DFT results

compound; symmetry; system; theory; remark; result; experiment
hexagonal ordered W0.25Mo0.75S2; No. 187; +1.12% shear strain between [1-100] and [0001]; r2SCAN+D3(BJ); -; minimum optical phonon frequency ω_min at the Γ point (imaginary modes negative) 19.20 cm^-1; -
tetragonal La1 Lu1 O8 V2; No. 119; -; PBEsol; -; compression modulus 128 GPa; -
Rb2RuO2Cl4; I4/mmm; -; PBEsol; without LO-TO splitting; highest phonon wavenumber at q = 0 (without LO–TO splitting) 896 cm^-1; -
L12 Cu3Al; Pm-3m; -; HSE06; -; V/N 12.5 Å³/atom; -
WMo2; Fd-3m; -; SevenNet-l3i5 (machine-learned potential); -; V/N 16.6 Å³/atom; -
orthorhombic O8 Si3 Ti1; No. 47; -; B3LYP; -; calculated Eg 2.99 eV; -
tetragonal Cu2 In1; No. 139; -; SOGGA11; -; formation energy per atom 0.02 eV/atom; Cu2 In1 (η, P63/mmc): formation enthalpy -0.0829 eV/atom
FrCsPb2F6; Fm-3m; -; MS-PBEl; -; formation energy per atom -2.38 eV/atom; -
monoclinic B2 Ba1 Cd1 O5; No. 5; -; r2SCAN; -; V/N 13.8 Å³/atom; -
hexagonal Ag1 Au1 Cs6 O2; No. 187; -; r2SCAN; -; average electron effective mass 0.60 m0; -
orthorhombic Al2 Ca1 Ni1 Pt2; No. 65; -; GAM; -; compression modulus 118 GPa; -
Pd3LiAg2O6; P2/m; -; SevenNet-0 (machine-learned potential); -; formation energy per atom -0.55 eV/atom; -
monoclinic Br2 Cl1 Si1; No. 12; at 1.5 GPa; LDA; -; minimum optical phonon frequency ω_min at the Γ point (imaginary modes negative) 44.53 cm^-1; -
orthorhombic Ge1 Sc3 Se2; No. 71; -3% uniaxial strain along [100]; MACE-MPA-0 (machine-learned potential); -; minimum optical phonon frequency ω_min at the Γ point (imaginary modes negative) 91.58 cm^-1; -
tetragonal Ca1 Ga1 Si1 Zn2; No. 119; on the lattice of CaZn2AlSi; PBEsol; -; "density of states within about 0.2 eV of the Fermi energy 0.195 states/eV per atom; direction-averaged Drude plasma frequency 5.544 eV; bare in-plane plasma frequency ωp,ab 6.636 eV; bare c-axis plasma frequency ωp,c 2.032 eV; direction-averaged ρλ 17.33 10⁻¹⁶ Ω m²; product of resistivity and electron mean free path in the ab plane 12.29 10⁻¹⁶ Ω m²"; -
orthorhombic Co4 Ni1 Ru3; No. 21; -; HSE06; doubtful; formation energy per atom 0.04 eV/atom; -
LiNbPtHg; F-43m; -; LC-ωPBE; -; calculated minimum direct band gap 5.509 eV; -
InAlSe2; I4/mcm; -; LDA; -; V/N 23.8 Å³/atom; -
monoclinic Al1 In2 N3; No. 6; -; PBEsol; -; Γ-point frequency of the computational cell's topmost phonon branch 678.8 cm^-1; -
tetragonal Hf1 Ir2 Zn1; No. 123; -; r2SCAN; -; "product of resistivity and electron mean free path in the ab plane 28.62 10⁻¹⁶ Ω m²; bulk resistivity × MFP, c direction 19.87 10⁻¹⁶ Ω m²"; -
trigonal Cs1 I3 K2; No. 164; -; HSE06; -; calculated minimum direct band gap 4.802 eV; -
monoclinic Al2 As1 Ga2 N3; No. 8; -; MACE-MPA-0 (machine-learned potential); without LO-TO splitting; highest phonon wavenumber at q = 0 (without LO–TO splitting) 610 cm^-1; -
tetragonal Co1 Ga1 Mg1; No. 107; -; PBEsol; -; "speed of sound (longitudinal, polycrystalline) 5.241 km s⁻¹; polycrystalline transverse sound velocity 3.073 km s⁻¹; Debye temperature derived from elastic moduli 419.3 K"; -
rhombohedral F3 La3 S1 Se2; No. 155; -; r2SCAN; -; "mass per unit volume 5.853 g/cc; mean distance to the closest neighbouring atom 2.655 Å; a-axis length 7.239 Å; c-axis lattice parameter 12.45 Å; average distance from the La site to its 3 nearest neighbors 2.413 Å"; -
Rb3K3Hg3Te2Se; Imm2; -; r2SCAN; doubtful; average electron effective mass 0.46 m0; -
Ti2V2Ru; R-3m; -; HSE06; -; calculated Eg 0.00 eV; -
trigonal Al1 Ge1 P1 S1; No. 156; on the lattice of AlPSiS; DD-RSH-CAM; -; calculated Eg 1.89 eV; -
orthorhombic Al1 Sc1 Zr2; No. 25; -; SevenNet-l3i5 (machine-learned potential); doubtful: it relaxed to a cell whose proportions differ from the given one's by over 8%; minimum optical phonon frequency ω_min at the Γ point (imaginary modes negative) 82.17 cm^-1; -
rhombohedral ordered Ga0.2Al0.8P0.4As0.6; No. 160; -; PET-OMat-S (machine-learned potential); -; formation energy per atom -0.50 eV/atom; -
hexagonal Pd1 S2 V1; No. 187; -; HSE06; -; formation energy per atom -0.87 eV/atom; -
tetragonal Ag2 Bi1 Ga1 Te4; No. 82; -; PBEsol; -; V/N 33.3 Å³/atom; -
rhombohedral Mo4 Ti1; No. 166; -; r2SCAN; without LO-TO splitting; highest phonon wavenumber at q = 0 (without LO–TO splitting) 284 cm^-1; -